Task: estimate the transition-state theory on HSE06-D3(BJ)//r²SCAN+rVV10 result for the reaction Si3H8(g) → SiH(SiH3)2* + H* (dissociative adsorption) at the two atoms of one dimer (bare Si and bare Si) on (2×1)-reconstructed Si(001) slab with the remaining surface sites capped by Cl atoms (2.36 nm² supercell) (remark: r2SCAN+rVV10 missed its lab check on barriers).
Answer: log10 of the rate constant (s⁻¹) for reaction from the adsorbed state at 1000 °C 11.9